{"formula": "Zn2Sn2SiGeO10", "sg": "C2", "xc": "PBEsol", "mixing enthalpy with respect to C2/c ZnSnGeO5 and C2/c ZnSnSiO5 [meV atom⁻¹]": 3.193}